Calculated properties

## bare Si0.5Ge0.5(100), with buckled dimers (p(2×2)), reaction SiH4 → SiH3* + H*, 1.22 nm² cell, gas at 10 Pa
transition-state theory on optB88-vdW//r²SCAN+rVV10 results
remark: r2SCAN+rVV10 missed its lab check on sticking probabilities; a lower path may exist; one random arrangement of the alloy
Arrhenius activation energy at 250 °C, relative to the adsorbed state: 0.50 eV
log10 of the rate constant from the adsorbed state in s⁻¹ at 250 °C: 7.3
log10 of the rate constant of the reverse reaction in s⁻¹ at 250 °C: -4.4
log10 of the reactive sticking coefficient at 250 °C: -4.7

## a regular O atom near the interface of amorphous HfO2 on amorphous InGaZn4O7, 5.5 Å into the amorphous HfO2 from interface 2, total charge +1, reaction: among the atoms of O-H, a step that breaks O-H, O-Hf, Hf-H and Hf-O and forms Ga-O, O-Hf, O-Hf, Hf-O, Hf-O, Hf-O and O-H
HISS results
remark: one path at one site in one model; a more direct path may be much lower; an end point may not be fully relaxed; not checked against measurements
forward energy barrier: 0.28 eV
backward barrier: 1.62 eV

## a shorted capacitor of wurtzite AlN (0001) between N-ended TiN(111) electrodes, 8 cation planes thick, rock-salt TiN strained to fit the film, abrupt single-domain model, planes counted from the interface that the polarization points away from
r²SCAN+rVV10 results
remark: not checked against measurements; an electrode reconstructed
local density of states at the Fermi energy in cation plane 1: 0.0031 per eV per cation
local density of states at the Fermi energy in cation plane 2: 0.00025 per eV per cation
local density of states at the Fermi energy in cation plane 3: 8e-06 per eV per cation
local density of states at the Fermi energy in cation plane 4: 2.5e-06 per eV per cation
local density of states at the Fermi energy in cation plane 5: 2.5e-06 per eV per cation
local density of states at the Fermi energy in cation plane 6: 2.1e-05 per eV per cation

## SiBrI₃ adsorbed on the Si-terminated TaSi₂(10-12) surface
detailed balance with unit sticking on r²SCAN+rVV10//rev-vdW-DF2 results
remark: the same calculation in rev-vdW-DF2 missed its lab check on binding energies; some starts fell apart, so it may be short-lived
log10 of the desorption rate constant in s⁻¹ at 200 °C: 10.4
log10 of the desorption rate constant in s⁻¹ at 300 °C: 11.5
log10 of the desorption rate constant in s⁻¹ at 400 °C: 12.3

## atomic N on the Si-terminated C54-TiSi2(111) surface, axes a < b < c, the most weakly bound atom of an adsorbed layer of 4.4 N atoms/nm² (3 per cell), with the others left on the surface, most stable site
rev-vdW-DF2 results
remark: the clean surface is partly reconstructed
largest atomic displacement in the host lattice caused by all the cell's nitrogen atoms together: 0.65 angstrom
host-lattice strain energy per cell due to all N atoms: 1.27 eV

## bare Cu(100), ordered monolayer of the carboxylic acid C5H10O2 (R-COOH → RCOO* + ½ H2, R = butyl), 3.94 molecules per nm², 1 per cell
optB88-vdW on rev-vdW-DF2 geometries results
remark: this kind of calculation missed its lab check; such changes were mostly too negative; noisy by about 0.05 eV
work function shift ΔΦ on coating: -0.86 eV

## gallium nitride, Li-for-Ga substitution, net spin moment: 1 μB for charge -1, 0 μB for charge -2
HISS results
remark: such barriers missed their lab check, and real ones can be far lower
classical e⁻ capture barrier (CCD curve crossing, q_initial = -1): 0.69 eV
electron capture barrier from Marcus theory (initial charge state -1): 0.72 eV
hole capture barrier from Marcus theory (initial charge state -2): 0.15 eV

## pseudomorphic Ta film on the bare TiN(100) surface, coverage of 1 monolayer
r²SCAN+rVV10 results
electronic work function (EWF): 4.84 eV
d_min between first-ML atoms and substrate N: 2.06 angstrom
mean Bader charge per first-layer atom: 0.22 e
absolute value of the Hirshfeld-projected spin moment per atom, top layer: 0.00 μB
d-band centre of the outermost atomic layer, referenced to the Fermi energy: 0.93 eV

## α-alumina (R-3c), Tc-for-Al substitution, charge -2, atom: Al with 6 O at 1.91 to 1.96 Å, 2.5 Å from the defect
HSE06 ΔSCF on r²SCAN geometries results
remark: such values missed their lab check, which had only other elements
Al 2p BE shift vs. pristine crystal: -1.10 eV

## aqueous cleavage of the Si-N bond of Si(NH2)2(OH)-NHSiH3 (a cluster model of silicon nitride) by water (helped by acetic acid), 3 additional explicit H₂O, etchant at 1 mol L⁻¹, associative reaction path
r²SCAN-D4/SMD//B3LYP-D4 results
remark: this method missed its lab check
Gibbs free energy of the reactant complex relative to the separated reactants at 25 °C: -4.3 kJ/mol
G_rel of the 1st TS (forming Si–O bond, 25 °C, zero at separated reactants): 14.1 kJ/mol
ΔG for forming the first intermediate, an adduct, from the separate reactants at 25 °C: 2.1 kJ/mol
Gibbs free energy of the second intermediate (adduct) relative to the separated reactants at 25 °C: -12.0 kJ/mol
TS3 Gibbs energy vs. free reactants (2 H transfers, 25 °C): -14.6 kJ/mol
Int3 adduct free energy vs. free reactants (25 °C): -51.3 kJ/mol

## B-substituted wurtzite Al₀.₆₇Sc₀.₃₃N (8.33% cation-site substitution), (0001)-oriented film at -2% biaxial strain, single Al₂₈Sc₁₆B₄N₄₈ special quasirandom structure, monodomain
r²SCAN+rVV10 results
remark: not checked against measurements
33 component of the piezoelectric stress tensor e: 1.58 C m⁻²
31 component of the piezoelectric stress tensor e: -0.76 C m⁻²
15 component of the piezoelectric stress tensor e: -0.41 C m⁻²
substrate-clamped piezoelectric coefficient (e31,f): -1.64 C m⁻²

## clean W(110) surface, reaction Hf(OtBu)4 → Hf(OtBu)3* + OtBu* (Hf(OtBu)4 = tetrakis(tert-butoxo)hafnium) at a full inhibitor layer of ethanol (bound by EtOH → C2H5O* + ½ H2; 6.7 per nm²), less one molecule per cell,, slab cell with a surface area of 1.48 nm²
optB88-vdW//r²SCAN+rVV10 results
remark: not checked against measurements; a higher saddle may lie on the way; an inhibitor lifts off the surface, over an unknown barrier; from a constrained structure, not a true saddle; includes a rearrangement of the surface; the inhibitors move aside, over an unknown barrier; the reference layer relaxed to a lower form
transition-state level, with the zero of energy at the separated reactants: 0.87 eV
Ea from the adsorbed state: 2.07 eV
TS energy on the inhibited surface relative to that on the uninhibited surface, each at its best site: 3.30 eV

## protonolysis reaction Al(CH₃)₂Cl + (CH₃)₂NNH₂ → Al(CH₃N(CH₃)NH)(CH₃)₂ + HCl in the gas phase
collision-limit rate theory on PBE0-D3(BJ)//ωB97X-D3(BJ) results
remark: the same calculation in ωB97M-V missed its lab check on rates; no saddle was found, and the real rate may be far lower; the pair may be trapped as a complex
log10 of an upper limit on the rate constant (cm³ molecule⁻¹ s⁻¹) at 100 °C in the high-pressure limit: -20.9
log10 of an upper limit on the rate constant (cm³ molecule⁻¹ s⁻¹) at 200 °C in the high-pressure limit: -18.8
log10 of an upper limit on the rate constant (cm³ molecule⁻¹ s⁻¹) at 300 °C in the high-pressure limit: -17.4
log10 of an upper limit on the rate constant (cm³ molecule⁻¹ s⁻¹) at 400 °C in the high-pressure limit: -16.4

## clean In₂O₃(111) slab with the bixbyite structure, reaction In(SCH3)3* + 3 H* (on O) → In vacancy holding 3 H + In(SCH3)3(g) at a top In atom (originally bonded to 5 O), A = 1.78 nm² per surface cell
HSE06-D3(BJ)//r²SCAN+rVV10 results
remark: not checked against measurements; a state may be metastable
desorption energy of the volatile etch product: 3.59 eV

## H₂PO₄⁻-mediated Si–N bond breaking in the SiF₃-N(SiH₃)₂ cluster model of silicon nitride in water, associative pathway, second alternative to the lowest one located, 3 additional explicit waters, etchant concentration 1 mol/L
ωB97M-V/C-PCM//B3LYP-D4 results
remark: this method missed its lab check; ωB97M-V's Si-N barriers are far below those from measured etch rates
ΔG‡(25 °C, largest rise from reactants or any earlier minimum): 50.9 kJ/mol

## aqueous wet-etch step in which water, with help from H₃PO₄, breaks the Si-F bond of the fluorinated SiO₂ model cluster Si(OSiH₃)₃-F, 3 additional explicit H₂O, etchant at 1 mol L⁻¹, associative reaction path
ωB97M-V/SMD//B3LYP-D4 results
remark: this method missed its lab check
Gibbs free energy of the reactant complex relative to the separated reactants at 25 °C: 35.6 kJ/mol
G_rel of the 1st TS (forming Si–O bond, 25 °C, zero at separated reactants): 56.4 kJ/mol
ΔG for forming the first intermediate, an adduct, from the separate reactants at 25 °C: 51.2 kJ/mol
ΔG(TS3, Si–F cleavage + H transfer) vs. separated reactants at 25 °C: 71.5 kJ/mol
Gibbs free energy change from the separated reactants to the product complex at 25 °C: 41.3 kJ/mol

## clean Ru(0001) surface, reaction [C6H6N]* + Ru(PhEt)(Et-chd) → [C6H6N]Ru(PhEt)* + Et-chd (Ru(PhEt)(Et-chd) = (1-ethyl-1,4-cyclohexadiene)(ethylbenzene)ruthenium) at a full inhibitor layer of aniline (bound by aniline → C6H6N* + ½ H2; 1.9 per nm²), less one molecule per cell,, slab cell with a surface area of 1.57 nm²
optB88-vdW//r²SCAN+rVV10 results
remark: not checked against measurements; a spectator ligand has slipped on or left its metal
ΔE_rxn (separated reactants → adsorbed products): -2.06 eV

## ScF₃(100) at its fivefold site, reaction Sc* + 3 F* + 2 NH3(g) → Sc vacancy + ScF3(NH3)2(g) at a top Sc atom (originally bonded to 5 F), A = 1.62 nm² per surface cell
HSE06-D3(BJ)//r²SCAN+rVV10 results
remark: not checked against measurements; the vacancy's form may be peculiar to r2SCAN+rVV10
energy change of the overall reaction per etched atom: 3.33 eV

## CH₃C(CH)O on Ni(111)
RPBE//rev-vdW-DF2 results
remark: the same calculation in rev-vdW-DF2 missed its lab check
energy of formation from CH₄(g), H₂O(g) and H₂(g): 3.95 eV

## anatase titanium dioxide, Fe-for-Ti substitution, most stable geometry for each charge state
HSE06 results
remark: the supercell may bias an open shell's anisotropy; not checked against measurements
minimum eigenvalue of the elastic dipole tensor P(q = -1), electron chemical potential at the VBM (positive for a defect that expands the host): 1.3 eV
intermediate principal value of the elastic dipole tensor (positive = expansive) for charge state -1, Fermi level at the VBM: 4.0 eV
highest principal component of the elastic dipole tensor, P_max (charge state -1, Fermi level at the valence band maximum, positive for expansion of the host): 4.0 eV

## dissociation of adsorbed SiH₂F into adsorbed SiH₂ and F on the Co/Si-terminated CoSi(100) surface
rev-vdW-DF2 results
transition-state F–Si bond length for the bond being broken: 2.08 angstrom
ν‡ (magnitude of the imaginary frequency, fixed slab): 163 cm-1
Q_ads^TS (Bader, net): -0.37 e
ZPE(TS) − ZPE(reactant state): -0.04 eV

## additional F atom in a-MoN, in one cell, at the highest saddle of the easiest endless path, with nearby atoms Mo 2.07, Mo 2.13, N 2.26, N 2.30, N 2.35, Mo 2.40, Mo 2.56 Å away, without zero-point energy
PBEsol on rescaled r²SCAN geometries results
remark: not checked against measurements; for H in metallic glasses such barriers are mostly above the measured ones; a learned potential made the glass
permeability activation energy EΦ per atom referenced to F₂(g): -0.54 eV

## near-interface Si dangling bond with two Si and one Ge back-bonds in the HfO₂/SiO₂/Si-strained Si₀.₇₅Ge₀.₂₅(001) stack, 0.4 Å into the Si0.75Ge0.25 from interface 1, the upper (001) face of Si0.75Ge0.25 against SiO2, total charge +1, reaction: Si-H → bare Si + H in a nearby bond
HSE06 results
remark: one path at one site in one model; this method missed its lab check
energy of the transition state relative to the neutral passivated site alone and a hole at the valence edge of Si0.75Ge0.25: 2.53 eV

## Ge impurity at the coincidence interface of (111)-oriented Cu and (0001)-oriented Ru, 0.72 nm² of interface per solute atom, supercell with 13:12 surface cells, rotation angle 16.1°, in-plane strains in Ru of -2.7% and -2.7%
PBEsol results
remark: the same calculation in r2SCAN missed its lab check; an idealized interface, with no sites tried inside the Ru; the conductor would break within itself first
solute-induced change in the work of separation per solute atom in the Rice-Wang model, solute on the Cu side after fracture (negative = embrittling): -0.35 eV

## ordinary-density a-SiO₂ constructed with a bond-switching algorithm, one H2 molecule, site of lowest insertion energy in one supercell, nearest atom of the unperturbed glass 2.83 Å from its center, tightest contact H–O 2.53 Å
PBE0-D3(BJ) on r²SCAN+rVV10 geometries results
remark: not checked against measurements; the glass is a bond-switching model
binding energy of the dissolved species in the host (free gas as zero, negative if bound): -0.14 eV

## polar orthorhombic (Pca21) Hf0.5Zr0.5O2 with S on 3.12% of the anion sites, stress-free, one quasi-random Hf16Zr16O62S2 cell
LDA results
remark: not checked against measurements
theoretical energy band gap (counting any defect levels): 2.56 eV

## HfF₄(100) surface, reaction Hf* + 4 F* + Hacac(g) → Hf vacancy + HfF3(acac)(g) + HF(g) at a top Hf atom (originally bonded to 6 F), A = 1.52 nm² per surface cell
ωB97M-V//r²SCAN+rVV10 results
remark: r2SCAN+rVV10 missed its lab check on which materials etch
energy change of the overall reaction per etched atom: 3.31 eV

## H₂O* → OH* + H* on the Si-terminated tetragonal WSi₂(112) surface
rev-vdW-DF2 results
transition-state O–H bond length for the bond being broken: 1.27 angstrom
ν‡ (magnitude of the imaginary frequency, fixed slab): 1232 cm-1
Q_ads^TS (Bader, net): -0.45 e
ZPE(TS) − ZPE(reactant state): -0.16 eV

## Mg + Nb system (two neutral atoms in free space), lowest-energy electronic state found
scalar-relativistic r²SCAN results
highest occupied one-electron energy level at an internuclear separation of 0.2 Å: -3.20 eV
highest occupied one-electron energy level at an internuclear separation of 0.25 Å: -2.25 eV
highest occupied one-electron energy level at an internuclear separation of 0.3 Å: -2.84 eV
highest occupied one-electron energy level at an internuclear separation of 0.35 Å: -2.72 eV
highest occupied one-electron energy level at an internuclear separation of 0.4 Å: -2.48 eV
highest occupied one-electron energy level at an internuclear separation of 0.45 Å: -3.35 eV

## rhombohedral calcium disilicide (R-3m), Cl in an interstitial position
RPBE + defect scattering theory results
remark: not checked against measurements; a host atom left its site as it relaxed
Δρ0,avg/c in the dilute limit: 102 μΩ cm per at.%

## the gas-phase reaction Ru(C2H5)Cp(CO)2 + Si(NH2)4 → Ru(NH2)Cp(CO)2 + Si(NH2)3(CH2CH3), second reactant: a molecular model of an amino group; surface modeled: silicon nitride
ωB97X-D3(BJ) results
r(Ru–C) of the reacting bond in the first reactant: 2.13 angstrom
Ru–C Mayer bond order in the first reactant (reacting bond): 0.91
atomic charge of Ru in the first reactant from Hirshfeld population analysis: 0.33 e
length of the reacting Si–N bond in the second reactant: 1.72 angstrom
Mayer bond order (MBO) of the reactive Si–N bond in the second reactant: 1.18
Hirshfeld atomic charge q(Si) in the second reactant: 0.46 e

## hexagonal AlPtZr (P-62m), cell and coordinates from the r²SCAN meta-GGA
PBEsol + Boltzmann transport with a constant mean free path results
remark: not checked against measurements
transverse ordinary magnetoresistance Δρ/ρ0 (three-axis mean, B × mean free path = 100 T·nm): 1.1 %
transverse ordinary magnetoresistance Δρ/ρ0 (three-axis mean, B × mean free path = 1000 T·nm): 35 %
orbital Δρ/ρ (B ∥ I, three-axis average, Bℓ = 100 T nm): 0.48 %
orbital Δρ/ρ (B ∥ I, three-axis average, Bℓ = 1000 T nm): 13 %